Q: What does r2SCAN+rVV10 give for the reaction B-N + NH3 → B-NH2 + H-N of one molecule with one B-N bond in amorphous SiBCN with 8% H (modelled as Si28B24N54C8H10) (at one 1.44 Å bond picked as typical, with the attacked B bonded to 2 N and 1 C, and the leaving N to 2 B and 1 Si at angles of 98° and 129° to the bond, with the molecule beside it, before it reacts) (remark: the glass is a bond-switching model)?
A: The net atomic charge on the attacked B (Bader) is 2.16 e, the Bader charge on the leaving N atom is -2.26 e, the Bader charge on the N atom of the molecule is -1.45 e and the QTAIM charge of the transferred H atom is 0.48 e.